crystal, system, theory, remark, nuclear quadrupole interaction constant C_Q(¹¹⁵In) [MHz], quadrupolar asymmetry
InGaZnO₄ with an amorphous structure, "In atom (bonded to 5 O; 3.55 Å from the defect) at interstitial H (charge -1; as H on metal; nearest metals Zn at 1.7 Å, In at 1.8 Å, Ga at 2.9 Å, Zn at 3.0 Å and In at 3.2 Å)", r2SCAN, "such values missed their lab check, which had only other elements; a learned potential made the glass; usually not the lowest form at this charge; includes a lasting rearrangement of the glass", 248, 0.51